DFT results

r2SCAN+rVV10 shifted to the HSE06 gap predicts that PaSr2Tl3S6 [C2/m] has a n_∞ of 2.45, a high-frequency dielectric constant ε_∞ of 6.02, a refractive index at 589 nm of 2.62, a double refraction at long wavelengths of 0.104, a refractive-index anisotropy at 589 nm of 0.135 and a photon energy at which the direct absorption coefficient reaches 1 μm⁻¹ of 3.18 eV.
r2SCAN+rVV10 shifted to the HSE06 gap gives NaBrO2·3H2O [P-1] a n_∞ of 1.58, a high-frequency dielectric constant ε_∞ of 2.51, a refractive index at 589 nm of 1.60, a double refraction at long wavelengths of 0.202, a refractive-index anisotropy at 589 nm of 0.219 and an Abbe number of 41.
r2SCAN shifted to the HSE06 gap + spin-orbit coupling predicts that K2Li4UO6 [P-3m1] has a n_∞ of 1.76, a high-frequency dielectric constant ε_∞ of 3.09, a refractive index at 589 nm of 1.79, a double refraction at long wavelengths of 0.007, a refractive-index anisotropy at 589 nm of 0.010 and an Abbe number of 38.
r2SCAN shifted to the HSE06 gap predicts that IrCo3Sb12 [R-3] has a n_∞ of 4.68, a high-frequency dielectric constant ε_∞ of 21.9, a refractive index at 589 nm of 5.77, a double refraction at long wavelengths of 0.077, a refractive-index anisotropy at 589 nm of 0.146 and a photon energy at which the direct absorption coefficient reaches 1 μm⁻¹ of 0.80 eV.